We ran r2SCAN meta-GGA on orthorhombic YGe₂ (Cmcm) and found that its theoretical density is 6.044 g/cm^3, its average nearest-neighbour interatomic distance is 2.746 Å, its length of lattice vector a is 3.988 Å, its b lattice parameter is 16.64 Å, its cell parameter along the c axis is 3.879 Å and its Ge-site bond distance averaged over the first neighbor shell is 2.851 Å.

When cubic LaSn (Pm3̄m) is calculated with WC, the E_f is -0.7 eV atom⁻¹.